Calculated properties

crystal; space group; case; measured; method; remark; result
ordered Cd0.6Zn0.4S0.6Se0.4; R3m, no. 160; -; -; r²SCAN; without LO-TO splitting; highest Γ-point phonon frequency 328 cm-1
sphalerite (zinc(II) sulfide); -; -0.5% biaxial strain in the (111) plane; unstrained ZnS (β, F-43m): band gap 3.6 eV (0 K); ωB97X; -; calculated band gap 8.1 eV